{"formula": "β-Si3N4(0001) (NH2: 6.0 nm⁻², NH: 6.0 nm⁻²)", "case": "etch step (*N)2(*NH)SiCl + HF(g) → (*N)(*NH)SiClF + *NH (HF breaking the Si-N back bond (to *N)), 1.50 nm² surface cell", "xc": "HSE06-D3(BJ)//r2SCAN+rVV10 with a ωB97M-V cluster correction", "remark": "r2SCAN+rVV10 missed its lab check on barriers; a higher saddle may lie on the way; the saddle covers only a later part of the step", "ΔE‡ relative to the adsorbed reactants [eV]": 1.73, "E_TS (relative to separated reactants) [eV]": 0.95}
{"formula": "(110) surface of silicon with every outermost atom terminated by a single hydrogen atom", "case": "etch step (*Si)(*SiH)2SiH + Br(g) → (*Si)(*SiH)2Si• + HBr(g) (Br• taking H), 1.25 nm² surface cell", "xc": "r2SCAN+rVV10", "remark": "this method missed its lab check on barriers; no saddle was found; semilocal DFT tends to lower or remove radicals' barriers", "ΔE‡ relative to the initial state of the path [eV]": 0.00, "maximum energy increase from any state to any later state along the reaction path, counting desorption [eV]": 0.31}
{"formula": "α-quartz SiO2(0001) with 9.7 geminal silanols per nm²", "case": "etch step (*O)2Si(OH)2 + HF(g) + HF(g) → (*O)2SiF(OH) + HF(g) + H2O(g) (HF replacing OH, with a second HF as the proton's relay), 1.44 nm² cell", "xc": "ωB97M-V//r2SCAN+rVV10 with a CCSD(T) cluster correction", "remark": "r2SCAN+rVV10 missed its lab check on barriers", "intrinsic barrier from the adsorbed state [eV]": 0.97}
{"formula": "bare Ge(100), with buckled dimers (p(2×2))", "case": "reaction MeOH → OMe* + H* (dissociative adsorption), 1.28 nm² cell", "xc": "r2SCAN+rVV10", "remark": "this method missed its lab check on barriers", "forward reaction barrier from the adsorbed state [eV]": 0.83, "TS energy vs. separated reactants [eV]": -0.05, "ΔE‡_rev [eV]": 1.22}
{"formula": "hydroxylated α-Al2O3(0001) surface (15.3 bridging OH nm⁻²)", "case": "reaction O-AlMe(OiPr)* + O3 → O-AlMe(OCMe2-OOOH)* (oxidant's insertion; following O-H* + AlMe2(OiPr) → O-AlMe(OiPr)* + CH4; the grafted Al is bonded to one O and one OH of the surface), 1.37 nm² surface cell", "xc": "RPBE//r2SCAN+rVV10", "remark": "not checked against measurements; a barrierless path may exist; a higher saddle may lie on the way; a lower path may exist; a spin crossing wasn't calculated; an electron probably moves on adsorption; its electronic state is in doubt; one determinant describes ozone poorly; the surface has already gained unpaired spins", "forward reaction barrier from the adsorbed state [eV]": 0.41}
{"formula": "2×2 Al-adatom reconstruction of clean AlN(0001)", "case": "reaction Si2H6(g) → SiH3* + SiH3* (dissociative adsorption; SiH3 goes to the Al adatom and SiH3 to the Al rest atom) at an adatom and the nearest rest atom (bare Al and bare Al), 1.00 nm² supercell", "xc": "RPBE//r2SCAN+rVV10", "remark": "r2SCAN+rVV10 missed its lab check on barriers; one fragment hasn't reached its own site; the saddle may be that of another motion", "barrier height ΔE‡ referenced to the adsorbed reactant state [eV]": 0.04, "energy of the transition state with respect to the infinitely separated reactants [eV]": -0.03}
{"formula": "otherwise H-covered Si(110)", "case": "reaction CH3* + H* → CH4(g) (recombinative desorption) at two top atoms that face each other across a trough (Ge-CH3 and Ge-H), 1.25 nm² cell", "xc": "r2SCAN+rVV10", "remark": "this method missed its lab check on barriers; a state with two lone dangling bonds may have a lower, spin-polarized form", "E_a (relative to the path's starting point) [eV]": 2.40, "ΔE‡_rev (adsorbed products) [eV]": 1.18}